Computed values

[r²SCAN+rVV10 with HSE06 band edges] cubic SrTiO3(100) on top of normal spinel MgIn2S4(100): hole barrier from the film into the substrate = 0.0949 eV, electron barrier from the substrate into the film = 0.704 eV
[r²SCAN+rVV10 with HSE06 band edges] tetragonal Ba4Sb2O(001) on top of hexagonal BN(0001): hole barrier from the film into the substrate = 3.57 eV, electron barrier from the substrate into the film = -0.995 eV
[r²SCAN+rVV10 with HSE06 band edges] tetragonal SrHCl(001) on top of palmierite-type Sr3V2O8(0001): hole barrier from the film into the substrate = -1.12 eV, electron barrier from the substrate into the film = -1.31 eV
[r²SCAN+rVV10 with HSE06 band edges] cubic BeS(111)B on top of monoclinic Y2SiO5(10-1): hole barrier from the film into the substrate = 2.87 eV, electron barrier from the substrate into the film = 0.386 eV
[r²SCAN+rVV10 with HSE06 band edges] rhombohedral GeTe(11-20) on top of monoclinic Sr2B2O5(001): hole barrier from the film into the substrate = 3.85 eV, electron barrier from the substrate into the film = -1.62 eV
[r²SCAN+rVV10 with HSE06 band edges] tetragonal Li2CN2(101) on top of orthorhombic SrCaSn(001): hole barrier from the film into the substrate = -3.65 eV, electron barrier from the substrate into the film = 0.652 eV
[r²SCAN+rVV10 with HSE06 band edges] Pnma MoO3(100) on R-3m NaTmS2(10-11) (remark: 4f levels left out): hole barrier from the film into the substrate = -2.77 eV, electron barrier from the substrate into the film = -2.73 eV
[r²SCAN+rVV10 with HSE06 band edges] tetragonal Rb2HgO2(110) on top of hexagonal BN(0001), fit 2: hole barrier from the film into the substrate = 1.75 eV, electron barrier from the substrate into the film = -0.372 eV